Computed values

Within r²SCAN, NiLaSb₂ (P4/nmm) is found to have a lattice parameter a of 4.419 Å and a c of 10.10 Å. Bi substituting for Sb (Bi_Sb) (site 4 of 7) in Al₃In₅PSb₇ (Pm) (on 1 of 14 sublattice sites) was studied in r²SCAN, where its lattice parameter a equals 7.769 Å, its b equals 4.471 Å, its c equals 14.87 Å, its average bond length at the dopant site (4 nearest neighbors) equals 2.799 Å and its ΔV/V (per-atom volumes) equals 0.578 %. Ca3Zn (Cmcm) was studied in PBEsol, where its lattice parameter a equals 3.920 Å, its b equals 13.44 Å and its c equals 9.917 Å. Sn₄S₆SeTe (P3m1) was studied in r²SCAN+D3(BJ), where its lattice parameter a equals 3.729 Å and its c equals 24.34 Å. Within r²SCAN, Ni substituting for P (Ni_P) in Ag₃PSe₄ (Pmn2₁) (on 1 of 4 sublattice sites) is found to have a lattice parameter a of 7.904 Å, a b of 7.196 Å, a c of 6.705 Å, an average bond length at the dopant site (4 nearest neighbors) of 2.281 Å and a ΔV/V (per-atom volumes) of -2.247 %. Nb substituting for Cu in CuPN2 (I-42d) (1 in 10) was studied in r²SCAN, where its lattice parameter a equals 4.510 Å, its c equals 7.684 Å, its average bond length at the dopant site (4 nearest neighbors) equals 2.213 Å and its ΔV/V (per-atom volumes) equals 2.116 %. Within r²SCAN, Sn₂YMg (I4/mmm) is found to have a lattice parameter a of 4.559 Å and a c of 9.440 Å. Within r²SCAN, O substituting for N (O_N) (site 4 of 5) in ordered Ta₀.₂Nb₀.₈N (Cm) (10% O-doped) is found to have a lattice parameter a of 7.708 Å, a b of 2.949 Å, a c of 10.06 Å, an average bond length at the dopant site (6 nearest neighbors) of 2.250 Å and a ΔV/V (per-atom volumes) of 0.181 %. Within r²SCAN, Ag₂SiSeTe₂ (Cm) is found to have a lattice parameter a of 7.514 Å, a b of 13.15 Å and a c of 6.903 Å. Rh substituting for Ni (Rh_Ni) in barium nickelate (P6₃mc) (on 1 of 6 sublattice sites) was studied in PBEsol, where its lattice parameter a equals 5.597 Å, its c equals 4.842 Å, its average bond length at the dopant site (6 nearest neighbors) equals 1.984 Å and its ΔV/V (per-atom volumes) equals 1.407 %. Within r²SCAN, hafnium disulphide (Fd3̄m) is found to have a lattice parameter a of 10.36 Å. cinnabar-type mercuric telluride was studied in HSE06, where its lattice parameter a equals 4.724 Å and its c equals 10.34 Å. Within r²SCAN, Nb₁₆Y₂C₉ (R3m) (dopants on mutually distant sites) is found to have a lattice parameter a of 9.527 Å, a c of 15.16 Å and a minimum distance between the two yttrium atoms of 5.095 Å. Within r²SCAN, Zn substituting for Mg (Zn_Mg) in magnesium hexafluorotitanate (Fm3̄m) (on 1 of 4 sublattice sites) is found to have a lattice parameter a of 7.707 Å, an average bond length at the dopant site (6 nearest neighbors) of 1.993 Å and a ΔV/V (per-atom volumes) of 0.750 %. Within r²SCAN, I substituting for Te (I_Te) (site 2 of 2) in Sc₄GeTe₃ (Cmmm) (on 1 of 12 sublattice sites) is found to have a lattice parameter a of 8.291 Å, a b of 11.64 Å, a c of 4.078 Å, an average bond length at the dopant site (6 nearest neighbors) of 3.034 Å and a ΔV/V (per-atom volumes) of 0.486 %. Pb substituting for In (next to 2 P and 2 Sb) in In4P3Sb (Pmm2) (1 in 16) was studied in r²SCAN, where its lattice parameter a equals 4.282 Å, its b equals 8.694 Å, its c equals 6.065 Å, its average bond length at the dopant site (4 nearest neighbors) equals 2.824 Å and its ΔV/V (per-atom volumes) equals 1.254 %.